DFT results

[HISS + transition-state theory with a kT/h prefactor] an O vacancy near the interface of HfO2 on Ga-terminated GaAs(001), 0.1 Å into the GaAs from interface 1, the upper cation-terminated (001) face of GaAs against HfO2, total charge +1, reaction: H in the O vacancy → the vacancy + H on a nearby anion (remark: one path at one site in one model; not checked against measurements): base-10 logarithm of the zero-point-corrected forward rate in s⁻¹ at 125 °C = -7.9, base-10 logarithm of the zero-point-corrected forward rate in s⁻¹ at 400 °C = 0.8, log10 k_−1 (k_−1 in s⁻¹, reverse step, ZPE-corrected) at 125 °C = -1.1, log10 k_−1 (k_−1 in s⁻¹, reverse step, ZPE-corrected) at 400 °C = 4.9
[r2SCAN+rVV10 + transition-state theory with a kT/h prefactor] a Si dangling bond (backed by three C) near the interface of SiO2 on the polar faces of 4H-SiC, 0.8 Å into the 4H-SiC from interface 1, the Si face, (0001), of 4H-SiC against SiO2, total charge 0, reaction: Si-F + H2O → Si-OH + HF (remark: one path at one site in one model; not checked against measurements): base-10 logarithm of the zero-point-corrected forward rate in s⁻¹ at 125 °C = -19.2, base-10 logarithm of the zero-point-corrected forward rate in s⁻¹ at 400 °C = -5.9, log10 k_−1 (k_−1 in s⁻¹, reverse step, ZPE-corrected) at 125 °C = -14.2, log10 k_−1 (k_−1 in s⁻¹, reverse step, ZPE-corrected) at 400 °C = -2.9
[RPBE + transition-state theory with a kT/h prefactor] interfacial Ge dangling bond (Si₂Ge back-bonds) at SiO2 on unstrained Si0.25Ge0.75(001), 0.9 Å into the Si0.25Ge0.75 from interface 1, total charge 0, reaction: Ge-H → bare Ge + H on a nearby anion (remark: one path at one site in one model; the same calculation in HSE06 missed its lab check): base-10 logarithm of the zero-point-corrected forward rate in s⁻¹ at 125 °C = -9.4, base-10 logarithm of the zero-point-corrected forward rate in s⁻¹ at 400 °C = -0.1
[HSE06 + transition-state theory with a kT/h prefactor] three-coordinated Si defect (2 × Si, 1 × O neighbors) near the interface of Si(001) with Al2O3, 0.6 Å into the Si from interface 2, the lower (001) face of Si against Al2O3, total charge 0, reaction: Si-H + HF → Si-F + H2 (remark: one path at one site in one model; r2SCAN's zero-point terms may not suit the hybrids; not checked against measurements): base-10 logarithm of the zero-point-corrected forward rate in s⁻¹ at 125 °C = 6.9, base-10 logarithm of the zero-point-corrected forward rate in s⁻¹ at 400 °C = 9.6, log10 k_−1 (k_−1 in s⁻¹, reverse step, ZPE-corrected) at 125 °C = -7.6, log10 k_−1 (k_−1 in s⁻¹, reverse step, ZPE-corrected) at 400 °C = 1.0
[r2SCAN + transition-state theory with a kT/h prefactor] SiO2 on Si0.75Ge0.25(001) pseudomorphic to Si, Si dangling bond (backed by two Si and one Ge, a centre of the Pb family) near the interface, 0.9 Å into the Si0.75Ge0.25 from interface 1, total charge 0, reaction: Si• + H2S → Si-SH + H (remark: one path at one site in one model; the released atom ends up bonded, not free; not checked against measurements): base-10 logarithm of the zero-point-corrected forward rate in s⁻¹ at 125 °C = 8.8, base-10 logarithm of the zero-point-corrected forward rate in s⁻¹ at 400 °C = 10.7, log10 k_−1 (k_−1 in s⁻¹, reverse step, ZPE-corrected) at 125 °C = 2.3, log10 k_−1 (k_−1 in s⁻¹, reverse step, ZPE-corrected) at 400 °C = 6.9
[HSE06 + transition-state theory with a kT/h prefactor] Al2SiO5/GaN(0001) interface with a nearby oxygen vacancy, 3.0 Å into the amorphous Al2SiO5 from interface 1, the Ga face, (0001), of GaN against Al2SiO5, total charge 0, reaction: the O vacancy + H2 → 2 H on its cations (remark: one path at one site in one model; may include a change elsewhere in the stack; not checked against measurements): base-10 logarithm of the zero-point-corrected forward rate in s⁻¹ at 125 °C = 3.0, base-10 logarithm of the zero-point-corrected forward rate in s⁻¹ at 400 °C = 7.3, log10 k_−1 (k_−1 in s⁻¹, reverse step, ZPE-corrected) at 125 °C = -3.3, log10 k_−1 (k_−1 in s⁻¹, reverse step, ZPE-corrected) at 400 °C = 3.6
[r2SCAN + transition-state theory with a kT/h prefactor] threefold-coordinated N with a dangling bond (bonded to three Ga) near SiO2/Al0.25Ga0.75N interfaces on polar Al0.25Ga0.75N faces, 0.9 Å into the Al0.25Ga0.75N from interface 2, the N face, (000-1), of Al0.25Ga0.75N against SiO2, total charge 0, reaction: N-H → bare N + H on a nearby anion (remark: one path at one site in one model; not checked against measurements): base-10 logarithm of the zero-point-corrected forward rate in s⁻¹ at 125 °C = 0.5, base-10 logarithm of the zero-point-corrected forward rate in s⁻¹ at 400 °C = 5.8, log10 k_−1 (k_−1 in s⁻¹, reverse step, ZPE-corrected) at 125 °C = 10.3, log10 k_−1 (k_−1 in s⁻¹, reverse step, ZPE-corrected) at 400 °C = 11.6
[RPBE + transition-state theory with a kT/h prefactor] O₂Si-back-bonded Si dangling bond near the SiO2/Si(110) interface, 1.4 Å into the amorphous SiO2 from interface 1, total charge 0, reaction: Si-Cl + H2O → Si-OH + HCl (remark: one path at one site in one model; a higher saddle may be missing; not checked against measurements): base-10 logarithm of the zero-point-corrected forward rate in s⁻¹ at 125 °C = 1.3, base-10 logarithm of the zero-point-corrected forward rate in s⁻¹ at 400 °C = 6.3, log10 k_−1 (k_−1 in s⁻¹, reverse step, ZPE-corrected) at 125 °C = -1.3, log10 k_−1 (k_−1 in s⁻¹, reverse step, ZPE-corrected) at 400 °C = 4.7